{"compound": "Zn3Pt", "space_group": "I4/mmm, tetragonal", "method": "optB88-vdW", "cell volume per atom [Å³ per atom]": 14.0}
{"compound": "NiCuCo4Ru6", "space_group": "P3m1, trigonal", "system": "1 + 1 superlattice", "method": "MACE-MPA-0 (machine-learned potential)", "cell volume per atom [Å³ per atom]": 12.7}
{"compound": "FeZr3Hf3Se2", "space_group": "P31m, trigonal", "system": "2 + 2 superlattice", "method": "MACE-MPA-0 (machine-learned potential)", "heat of formation [eV/atom]": -0.62}
{"compound": "Ga2WNb2Ta", "space_group": "P4mm, tetragonal", "system": "1 + 1 superlattice", "method": "r²SCAN+rVV10", "remark": "doubtful: it includes the strain energy of another functional's geometry", "heat of formation [eV/atom]": -0.15}